crystal; symmetry; system; method; result; lab value
(11-20) Ni₂IrGa₃ surface; P-3m1; spin-restricted; r2SCAN; surface formation energy 1.1 J m-2; -
TlNbV₂O₈; P2₁/m; -; r2SCAN; "ρ 4.85 g/cm³; E_hull (compound itself excluded from the hull) 47 meV/atom; cohesion energy 5.81 eV atom⁻¹"; -
K2Ir2PtGe3; Cmcm; -; r2SCAN; "rigidity modulus 25 GPa; Young's modulus of elasticity 64 GPa"; -
6H-AlN; P63mc; -; r2SCAN; "ρ 3.26 g/cm³; E_hull (compound itself excluded from the hull) 17 meV/atom; cohesion energy 5.80 eV atom⁻¹"; "AlN (phase not stated): density = 3.26 g/cm³ (298 K, hexagonal); AlN (wurtzite, P63mc): cohesive energy = 5.8 eV per atom"
Mo4Cr4Mn4Si23; C2; -; r2SCAN; cell volume per atom 12 Å^3/atom; -
(-111) LiGdHg₁₆Be₂Se₂₀ surface; P1; -; r2SCAN+rVV10; surface formation energy 0.4 J m-2; -
GeSb₄Te₄; P-3m1; -; r2SCAN+D4; "rigidity modulus 24 GPa; Young's modulus of elasticity 57 GPa"; -
Mg3B4; P63/mmc; -; r2SCAN; formation energy from the elements -0.2 eV atom⁻¹; -